{"formula": "interstitial O near the interface of monoclinic HfO2(001) on amorphous SiO2", "case": "2.1 Å into the monoclinic HfO2 from interface 1, bonded to 1 O at charge +2, bonded to 1 Hf + 2 Si at charge -2", "xc": "DFT-HSE06", "remark": "one site in one model; includes a wider rearrangement of the stack; the defect moves or rebonds away from this site; not converged with the cell's size; its depth differs with its charge; this method missed its lab check", "E(+2/0) − Ev, m-HfO2 [eV]": 1.85, "(+2/0) charge transition level below the CBM of monoclinic HfO2 [eV]": 3.83, "(+2/0) charge transition level above the VBM of amorphous SiO2 [eV]": 2.39, "(+2/0) charge transition level below the CBM of amorphous SiO2 [eV]": 5.08}